Computed values

crystal	method	spin moment at the Rh site [Bohr magnetons]
pyrite-type rhodium diselenide	rev-vdW-DF2	0.00